{"compound": "CuZnSb", "space_group": "Cmcm", "method": "r2SCAN+rVV10", "D_calc [g/cm^3]": 7.299, "nearest-neighbor distance averaged over all atoms [angstrom]": 2.602, "unit-cell parameter a [angstrom]": 3.086, "cell length b [angstrom]": 18.69, "unit-cell edge length c [angstrom]": 3.955, "mean distance between the antimony site and the 6 closest atoms [angstrom]": 2.863}
{"compound": "Hf4SiP", "space_group": "I422", "method": "HSE06", "remark": "doubtful: it includes the strain energy of another functional's geometry", "heat of formation [eV atom⁻¹]": -1.0}
{"compound": "AgAlSe2", "space_group": "P-4m2", "method": "PBEsol+D3(BJ)", "heat of formation [eV atom⁻¹]": -0.5}
{"compound": "Y3As2Bi", "space_group": "P-3m1", "system": "biaxially strained by -0.8% in the (0001) plane", "method": "r2SCAN+D3(BJ)-ATM", "average DOS within approximately ±0.2 eV of the Fermi level [states/eV per atom]": 0.173, "elastic strain energy [meV/atom]": 1.439, "mean in-plane stress (negative in compression) [GPa]": -1.035}
{"compound": "yttrium pyrogermanate (Y2Ge2O7)", "space_group": "C2/m", "system": "biaxially strained by +1% in the (001) plane", "method": "G0W0+BSE", "refractive index at λ = 589 nm from the Bethe–Salpeter equation": 1.873, "experimental value": "unstrained Y2Ge2O7 (P41212): refractive index 1.84"}
{"compound": "CaCuSi3", "space_group": "I4mm", "method": "PET-MAD-S 1.6 (machine-learned potential)", "heat of formation [eV atom⁻¹]": -0.3}
{"compound": "Ba2CuO2F", "space_group": "R-3m", "method": "PET-OMAD-S (machine-learned potential)", "remark": "without LO-TO splitting", "ω_max(Γ) [cm-1]": 642}
{"compound": "YAgSSe", "space_group": "Cmm2", "system": "uniaxially strained by +2.25% along [010]", "method": "r2SCAN", "remark": "without LO-TO splitting", "ω_max(Γ) [cm-1]": 303}
{"compound": "Pb5S2Se3", "space_group": "Immm", "method": "PBEsol", "atomic volume [Å3/atom]": 27}
{"compound": "cubic dicalcium silicide", "system": "uniaxially strained by +1.5% along [001]", "method": "LDA", "atomic volume [Å3/atom]": 29}
{"compound": "Mg3ZnO4", "space_group": "Cmmm", "system": "biaxially strained by +1% in the (001) plane", "method": "PBEsol", "elastic strain energy [meV/atom]": 1.935, "mean in-plane stress (negative in compression) [GPa]": 3.545}
{"compound": "LiNaSO4", "space_group": "I-4", "method": "PBEsol+D3", "heat of formation [eV atom⁻¹]": -1.9}
{"compound": "herzenbergite (tin(II) sulfide)", "system": "uniaxially strained by -1.5% along [010]", "method": "PET-MAD-S 1.6 (machine-learned potential)", "softest optical mode frequency at q = 0 (negative if unstable) [cm-1]": 33.62}
{"compound": "GdFe2Si2", "space_group": "I4/mmm", "method": "r2SCAN", "remark": "doubtful", "softest optical mode frequency at q = 0 (negative if unstable) [cm-1]": 142.3}
{"compound": "LaNiO2", "space_group": "P4/mmm", "method": "r2SCAN", "remark": "doubtful; without LO-TO splitting", "ω_max(Γ) [cm-1]": 546}
{"compound": "anatase-type TaNO", "system": "ε_biax = +1.5% in the (001) plane, all other strains zero", "method": "BEEF-vdW", "computed bandgap energy [eV]": 1.6, "experimental value": "unstrained TaNO (P21/c): band gap 2.5 eV"}
{"compound": "Ti2V2CN3", "space_group": "Cmmm", "method": "PBEsol", "atomic volume [Å3/atom]": 9}
{"compound": "TaRhCo4", "space_group": "F-43m", "method": "PBEsol", "C44 [GPa]": 104.0, "maximum local spin moment [Bohr magnetons]": 1.346, "Voigt-Reuss-Hill Poisson ratio ν_VRH": 0.319, "aggregate compressional wave velocity V_P [km/s]": 5.637, "transverse elastic wave velocity in the polycrystal [km/s]": 2.905, "θ_D from the mean sound velocity [K]": 424.1}
{"compound": "Rh2PtSn", "space_group": "P4/mmm", "method": "r2SCAN+SOC", "average DOS within approximately ±0.2 eV of the Fermi level [states/eV per atom]": 0.748, "Fermi velocity averaged over the Fermi surface [10⁵ m/s]": 3.576}
{"compound": "LiRhS2", "space_group": "P-3m1", "system": "+3% [0001]/[1-100] shear strain", "method": "DD-r2SCANH+SOC", "computed bandgap energy [eV]": 1.6}
{"compound": "LaPtInGa2", "space_group": "F222", "method": "r2SCAN", "atomic volume [Å3/atom]": 21}
{"compound": "B3NP2", "space_group": "Imm2", "method": "HSE06", "computed bandgap energy [eV]": 1.5}
{"compound": "Fe6ZnSi", "space_group": "P4/mmm", "method": "rMS-RPBEl", "average DOS within approximately ±0.2 eV of the Fermi level [states/eV per atom]": 0.654, "spin polarization near the Fermi level [%]": -34.20, "maximum local spin moment [Bohr magnetons]": 2.511}
{"compound": "MgCdZn2O4", "space_group": "P-42m", "method": "r2SCAN", "electron band mass [m_e]": 0.22}